reconstructed clean monoclinic HfO2(001) after O → 2 Cl replacement at a density of 0.9 per nm², recoil ejection of Cl from the surface, kick along the outward normal to the Cl atom, which has 1 Cl-Hf bond to the surface and is outermost, 1.06 nm² cell at 0 K by PBEsol on r2SCAN geometries (remark: not checked against measurements) → rigid dissociation energy for loss of neutral Cl (no atoms relaxed) 5.72 eV
vitreous As2Se3, reaction As-Se + H2 → As-H + H-Se of one molecule with one As-Se bond, lowest found in a search over such bonds by rev-vdW-DF2 on r2SCAN+rVV10 geometries (remark: the same calculation in r2SCAN+rVV10 missed its lab check on reaction energies; a learned potential made the glass) → reaction energy ΔE referenced to the isolated molecule and the bare glass, negative if favorable 0.31 eV
complex formation equilibrium C2H4O2 + [Hf(C2H3O2)(OH)(H2O)4]²⁺ ⇌ [Hf(C2H3O2)2(H2O)4]²⁺ + H2O in aqueous medium, ligand, in any protonation state: acetate by ωB97M-V/SMD//B3LYP-D4 with 12 explicit outer waters plus a DLPNO-CCSD(T) correction found without them (remark: not checked against measurements, and ωB97M-V/SMD's mean absolute error on binding constants is 2.5 log units) → log10(K_eq) at T = 25 °C 3.4
F diffusion along the Σ17 (530)[001] symmetric tilt grain boundary in bcc W by GGA-PBEsol (remark: the same calculation in r2SCAN missed its lab check) → Q along [001] (formation + migration) 0.62 eV, Q along [3-50] (formation + migration) 1.67 eV, activation energy difference relative to bulk diffusion, along the easiest direction -0.42 eV, lowest grain-boundary diffusion activation energy relative to bulk, including the segregation energy -3.25 eV
reaction of Ru(CH3CH(CH2)CH3)Cl(CO)3* with H* to form RuCl(CO)3* and CH3CH(CH3)CH3* on Al/Ru-terminated RuAl(110) by r2SCAN+rVV10//rev-vdW-DF2 (remark: the same calculation in rev-vdW-DF2 missed its lab check; a ligand is bound by another atom than usual; a much lower path may exist; the slab's lower magnetic state isn't used) → activation energy relative to the separately adsorbed reactants 1.91 eV
a-InGaZnO (In:Ga:Zn = 2:1:3), O atom (bonded to 1 In and 3 Zn at 1.95 to 2.24 Å), defect-free, quenched sample 7 by r²SCAN (remark: such values missed their lab check; a learned potential made the glass) → ¹⁷O quadrupolar coupling constant C_Q -2.00 MHz, η_Q 0.73
F/H-terminated GaN(10-10) (one F per surface Ga, one H per surface N), etch step *GaF + HCl(g) → *GaF-Cl + H (on 1 N) (HCl splitting its H-Cl bond), 0.99 nm² cell by r2SCAN+rVV10 → bond length d_Ga–Cl in the product for the bond formed in the reaction 2.15 Å
N-decorated V_O near the interface of amorphous Al2O3 on ZnO(11-20), 0.5 Å into the ZnO from interface 1 by r²SCAN (remark: one site in one model; not checked against measurements) → passivation reaction energy relative to N2 molecules, with the Fermi level at ZnO midgap (negative if exothermic) 0.79 eV, defect passivation reaction energy from NH3 evolving 3/2 H2, exothermic negative, E_F at midgap of ZnO 1.78 eV
zircon-type ZrSiO4, La replacing Zr complexed with an O-site vacancy, charge +2, spin 1/2, about C1 symmetry, nucleus: Si with 4 O at 1.61 to 1.65 Å, 2.89 Å from the atom with the most spin by DD-PBE0 on HSE06 geometries (remark: the defect's images may have set the spin's place) → local spin population from Voronoi analysis -0.004 electrons
gaseous RuBr3, name: ruthenium tribromide by binary-encounter-Bethe (BEB) theory on G0W0 levels//ωB97X-D3(BJ) (remark: not checked against measurements) → total cross section for ionization by electron impact at 70 eV 18.1 Å², total cross section for ionization by electron impact at 100 eV 17.2 Å², total cross section for ionization by electron impact at 200 eV 13.2 Å², total cross section for ionization by electron impact at 500 eV 7.54 Å², total cross section for ionization by electron impact at 1000 eV 4.52 Å²
formation of CoCl* and Cl* from CoCl2* on the Al/Co-terminated CoAl(110) slab with H preadsorbed at an areal density of 6.6 nm⁻², 0.91 nm² cell by harmonic transition-state theory on RPBE//rev-vdW-DF2 (remark: the saddle is mainly another motion than the bond's breaking) → log10(k_f/s⁻¹) at 200 °C 13.0, log10(k_f/s⁻¹) at 300 °C 13.1, log10(k_f/s⁻¹) at 400 °C 13.1, log10 of the site-normalized backward rate constant in s⁻¹ at unit coverages, 300 °C 7.3, log10(s_r) at 300 °C, with s_r the reactive sticking coefficient without blocking by the layer 0.0
regular Hf-O bond near the interface of HfO2 on In-terminated InAs(001), 3.2 Å into the amorphous HfO2 from interface 1, the upper cation-terminated (001) face of InAs against HfO2, total charge 0, reaction: among the atoms of Hf-O + H2, a step that breaks In-O, In-O, O-Hf, O-Hf, Hf-O and H-H and forms In-O, In-H, O-Hf, O-H, O-Hf, Hf-O and Hf-O by RPBE (remark: one path at one site in one model; not checked against measurements) → energy change from the isolated neutral site and gaseous H2 to the initial state 0.80 eV, FS energy referenced to the separated reactants, neutral site and gas-phase H2 0.99 eV
BH2 on Cl-precovered Ru(0001) (6.9 Cl/nm²), 1.02 nm² cell by rev-vdW-DF2 → adsorbate net charge from Bader charge analysis -0.08 e, adsorbate-induced work function change -0.09 eV, highest harmonic vibrational frequency of the adsorbate 2541 cm⁻¹
pristine Mo(110) slab, band of the C-O stretch of O bonded to C and two Mo (the higher in wavenumber of 2 such; one mode per cell) at the reacting site after the step W(CO)6 → W(CO)5* + CO*, 1.1 nm² cell by r2SCAN+rVV10 (remark: the product may have lower forms) → average length of the stretching bonds 1.270 Å, Cartesian force constant of the bonded pair projected onto the bond axis 42.4 eV/Å²
clean InAs(001)(2×4)-β2, reaction InCH3(g) → InCH3* (adsorption of a growth species), 2.96 nm² cell by r2SCAN+rVV10 (remark: not checked against measurements) → energy of adsorption (negative when energetically favourable) -1.95 eV
free-standing (001) slab of polar orthorhombic (Pca21) Hf0.5Zr0.5O2 with 6 cation layers, polar axis c, Hf and Zr in alternate planes, 1×2 cell, with 2 × (OH⁻ added on the positive face and H⁺ added on the negative face), doped with 1 Ca for Hf and 1 O vacancy per 53 Å² cell, dopants in the middle layers by r2SCAN+rVV10 (remark: not checked against measurements) → mean Δ bond vector, doped vs undoped, cation layer 1 from the positive end of the polarization 0.49 Å, mean Δ bond vector, doped vs undoped, cation layer 2 from the positive end of the polarization 0.42 Å, mean Δ bond vector, doped vs undoped, cation layer 3 from the positive end of the polarization 0.26 Å, mean Δ bond vector, doped vs undoped, cation layer 4 from the positive end of the polarization 0.10 Å, mean Δ bond vector, doped vs undoped, cation layer 5 from the positive end of the polarization 0.05 Å, mean Δ bond vector, doped vs undoped, cation layer 6 from the positive end of the polarization 0.02 Å
germanium (100) surface (2×1) whose dimers each carry one hydrogen atom and one SH group, with all the groups on the same side of the row, F atom (in F5W; bonded to W; F-W 1.88 Å; one of 4 alike) of the adsorbed product of the step S-H* + WF6 → S-WF5* + HF, coverage 0.78 per nm² by r2SCAN ΔSCF on r2SCAN+rVV10 geometries (remark: not checked against measurements; the product may have lower forms; less sure, as electrons probably drifted into a level that the hole pulls down) → F 1s core-electron binding energy shift (ΔCEBE) relative to F bound to W in an isolated WF6 molecule -3.31 eV, core-hole screening part of the F 1s CLS relative to F bonded to W in an isolated WF6 molecule -2.30 eV
bare bixbyite In2O3(111), N atom (bonded to 2 C and Hf) of intact adsorbed HfCp(NMe2)3, coverage 0.56 per nm² by HSE06 ΔSCF on r2SCAN+rVV10 geometries (remark: not checked against measurements; at best metastable, as a reacted form is lower) → nitrogen 1s core-electron binding-energy shift relative to N bonded to 2 C and Hf in gaseous HfCp(NMe2)3, averaged over 3 such atoms -0.11 eV
vitreous GeS2, reaction Ge-S + H2 → Ge-H + H-S of one molecule with one Ge-S bond, at one 2.22 Å bond picked as typical, with the attacked Ge bonded to 4 S, and the leaving S to 2 Ge at an angle of 106° to the bond by r2SCAN+rVV10 (remark: this method missed its lab check on reaction energies; a learned potential made the glass) → Gibbs energy of reaction Δ_rG (25 °C, all partial pressures 1 bar) 0.85 eV, Gibbs energy of reaction Δ_rG (400 °C, all partial pressures 1 bar) 1.29 eV, Gibbs energy of reaction Δ_rG (900 °C, all partial pressures 1 bar) 1.87 eV
monoclinic ZrO2 (space group P21/c), Tc on Zr's site, charge -1, spin 1, about C1 symmetry, nucleus: Zr with 7 O at 2.06 to 2.28 Å, 3.34 Å from the atom with the most spin by HSE06 (remark: not checked against measurements) → ⁹¹Zr quadrupole coupling constant C_Q -27.8 MHz, quadrupolar asymmetry parameter η_Q 0.03
CH3CCCCH2* dissociation to CH3CC* and CH2C* on Al–Rh-terminated RhAl(110) with an adlayer of 15.8 Al atoms nm⁻², 1.01 nm² cell by optB88-vdW//rev-vdW-DF2 (remark: the same calculation in rev-vdW-DF2 missed its lab check on clean surfaces' barriers; the surface itself rearranges; the clean surface was searched harder than the layer; only an estimate, as no saddle converged) → transition-state destabilisation relative to the clean surface, both energies referenced to the gas (positive = less stable) -0.21 eV
zinc-blende GaAs (space group F-43m), Cu on Ga's site next to interstitial H, net spin 1 μB at charge 0 and 0 μB at charge -1 by r2SCAN + one-dimensional multiphonon theory with HSE06 coupling (remark: depends on the cell's size; from an extrapolated curve; near or past the s-wave limit, so it only shows fast capture; such values missed their lab check badly, and real capture can be far faster) → σ_p(T = 300 K) for direct multiphonon capture of a hole at a defect of charge -1 8.7e-14 cm²
diffusion of the interstitial H along the coincidence interface of Si-terminated CoSi2(111) with β-Si3N4(0001), matched at 4:1 surface cells, rotated by 0°, Si3N4 strained by -1.2% and -1.2% by RPBE (remark: the same calculation in r2SCAN missed its lab check; an idealized interface; depends on the coverage, as the cell is narrow) → energy of the defect at the boundary minus that of the same defect in bulk CoSi2 -1.31 eV
hydroxylated (101) face of α-cristobalite (SiO2) bearing 4.9 Q³ silanols per nm², etch step (*NH)SiF(CH3)2 + HF(g) + NH3(g) → *NH2 + NH3(g) + SiF2(CH3)2(g) (HF breaking the last Si-N back bond, with NH3 as the proton's relay), 1.63 nm² cell by rev-vdW-DF2//r2SCAN+rVV10 (remark: r2SCAN+rVV10 missed its lab check on barriers; a higher saddle may lie on the way; a proton is already shared or passed in the adsorbed state) → ΔE‡ relative to the adsorbed reactants 0.73 eV, overall energy barrier (largest increase from any state to a subsequent one, including desorption) 1.07 eV